When F on O's site next to Lu on Hf's site in monoclinic HfO2 (P21/c) (charge +1, spin 1/2, on the O site with 3 Hf at a mean 2.08 Å, about C1 symmetry, nucleus: O with 2 Hf at 2.13 to 2.15 Å and 1 Lu at 2.38 Å, with the most spin) is calculated with HSE06, the isotropic part of the ¹⁷O hyperfine tensor is -46.3 MHz, the anisotropic part b of the ¹⁷O hyperfine interaction (A∥ = a$_{iso}$ + 2b) is -113 MHz, the ¹⁷O quadrupole coupling constant is -13.5 MHz, the η$_Q$ is 0.26, the local spin population from Voronoi analysis is 0.752 electrons and the atomic s spin population ρ$_s$ (PAW sphere) is 0.011 electrons.
When Re on Mg's site in MgO (Fm-3m) (charge +1, spin 1, about D4h symmetry, nucleus: O with 5 Mg at 2.10 to 2.13 Å and 1 Re at 2.13 Å, 2.13 Å from the atom with the most spin, mean of 4 alike) is calculated with r2SCAN on HSE06 geometries (remark: in a test radical the isotropic part was over 25% off the all-electron value), the isotropic part of the ¹⁷O hyperfine tensor is -3.22 MHz and the anisotropic part b of the ¹⁷O hyperfine interaction (A∥ = a$_{iso}$ + 2b) is -3.46 MHz.
We ran DD-PBE0 on HSE06 geometries on a complex of C replacing O and Sr replacing Zr in monoclinic ZrO$_2$ (P2$_1$/c) (charge -1, spin 1/2, on the O site with 3 Zr at a mean 2.09 Å, about C1 symmetry, nucleus: O with 3 Zr at 2.07 to 2.10 Å, 2.76 Å from the atom with the most spin) and found that its isotropic part of the ¹⁷O hyperfine tensor is -14.1 MHz, its anisotropic part b of the ¹⁷O hyperfine interaction (A∥ = a$_{iso}$ + 2b) is -4.56 MHz and its local spin population from Voronoi analysis is 0.030 electrons.
We ran DD-PBE0 on HSE06 geometries on Mn replacing Ti in anatase TiO$_2$ (I4$_1$/amd) (charge 0, spin 3/2, about D2d symmetry, nucleus: O with 1 Mn at 1.90 Å and 2 Ti at 1.93 to 1.99 Å, 1.9 Å from the atom with the most spin, mean of 4 alike) and found that its isotropic part of the ¹⁷O hyperfine tensor is 0.26 MHz, its anisotropic part b of the ¹⁷O hyperfine interaction (A∥ = a$_{iso}$ + 2b) is 2.58 MHz, its ¹⁷O quadrupole coupling constant is -3.79 MHz and its local spin population from Voronoi analysis is 0.018 electrons.